Crystal; Symmetry; System; Method; Mean nearest-neighbour (NN) distance of phosphorus for a coordination number of 2 [Å]; Mean nearest-neighbour (NN) distance of arsenic for a coordination number of 2 [Å]
Sb2As5P5; No. 7; 2 + 2 superlattice; PBEsol; 2.327; 2.519